First-principles data

ωB97M-V without VV10//ωB97X-D3(BJ) predicts that gaseous WF6(thf) (name: hexafluoro(tetrahydrofuran)tungsten) (remark: not checked against measurements) has a static electronic polarizability (α_xx + α_yy + α_zz)/3 of 14.5 Å³.